Computed values

Crystal	Space group	Case	Theory	Remark	Result
regular Si atom (as a self-trapping site) near the interface of monoclinic HfO2(001) on amorphous SiO2	-	0.6 Å into the amorphous SiO2 from interface 1, at a site bonded to 4 O, Fermi level at the VBM of monoclinic HfO2	r²SCAN	one site in one model; not checked against measurements	formation energy relative to the as-built neutral site at charge 0 0.00 eV
monoclinic HfO2	P21/c	As on O's site, charge 0, spin 1/2, on the O site with 3 Hf at a mean 2.08 Å, about C1 symmetry, nucleus: O with 4 Hf at 2.16 to 2.24 Å, 2.79 Å from the atom with the most spin	HSE06	this charge is never the stable one	principal component of A(¹⁷O) with the smallest absolute value -33.1 MHz; principal component of A(¹⁷O) with the second-largest magnitude -33.1 MHz; ¹⁷O principal hyperfine coupling constant (largest in magnitude) -63.4 MHz; core-polarisation term of the isotropic ¹⁷O HFCC 7.96 MHz
substrate-free Hf₀.₅Zr₀.₅O₂ film with a thickness of 8 cation layers, cut parallel to the (011) plane of the polar Pca21 crystal	-	polar axis c, Hf and Zr in alternate planes, with 1 NH3 taken up on each face per 37 Å² cell	r2SCAN+rVV10	not checked against measurements; it may have no barrier to the lower form; only metastable	mean metal–NH₂ distance for NH₂ bonded to 1 metal atom at the positive polar face 2.09 Å; avg. Bader partial charge of NH₂ (bound to 1 cation, positive polar surface) -0.61 e; average bond length d_avg of O coordinated to 3 metal atoms at the surface with positive polarization charge 2.11 Å; average Bader charge on O atoms bonded to 3 cations at the positively polarized surface -1.31 e; average M–OH distance for OH bridging 2 metal centers on the P+ side 2.20 Å; mean q_Bader of OH bound to 2 cations (P+ surface) -0.73 e
amorphous SiBCN network in which 8% of the atoms are hydrogen (simulation cell Si₂₈B₂₄N₅₄C₈H₁₀)	-	reaction B-C + H2O → B-OH + H-C of one molecule with one B-C bond, at the bond with the lowest transition state found	r2SCAN on r2SCAN+rVV10 geometries	barely checked against measurements; the glass is a bond-switching model; this glass's gap and easiest reactions may be those of defects; probably about 0.2 eV too low, to judge by coupled cluster on molecules; the molecule may have easier ways to react	activation energy Ea from the lowest-energy pre-reaction state at the bond 0.98 eV
sinoite (Si₂ON₂)	-	interstitial Co atom (Coᵢ), with the pure elements as reservoirs	HSE06	a lower state may be missing; a hybrid suits this metal reservoir poorly; not checked against measurements	defect formation energy with EF halfway between the VBM and CBM 2.30 eV; ground-state defect charge for EF − EV = Eg/2 1 e; formation energy (charge +2, Fermi level at VBM) -2.89 eV; formation energy (charge +1, Fermi level at VBM) -1.00 eV; formation energy (charge -1, Fermi level at VBM) 8.30 eV; formation energy (charge -2, Fermi level at VBM) 13.79 eV
α-cristobalite SiO2(101) with 2.4 OSiMe3 and 2.4 OH per nm²	-	C atom (in C2H4O2; bonded to 3 H and C) of reacted acetic acid (turned into C3H7O2 (with CH3 from the slab, on Si)), coverage 0.61 per nm²	r2SCAN ΔSCF on r2SCAN+rVV10 geometries	not checked against measurements; one of several forms of this termination; other products may be lower	C 1s binding energy shift relative to C bonded to 3 H and C in gas-phase AcOH -1.71 eV; initial-state contribution to the C 1s core-level shift relative to C bonded to 3 H and C in gas-phase AcOH -0.62 eV; C 1s final-state shift vs. C with 3 H and one C as nearest neighbors in AcOH vapor -1.09 eV
Σ5 (001) twist grain boundary in CsCl-type NiAl	-	-	PBEsol	not checked against measurements	EGB 1.129 J/m²
clean α-Al₂O₃(0001) surface	-	etch step *Al + *OH + HF(g) → *Al-F + H2O(g) (HF turning OH into H2O; once the site has reacted with 1 HF), 1.37 nm² cell	r2SCAN+rVV10	-	change in zero-point energy on adsorption, before reaction 0.09 eV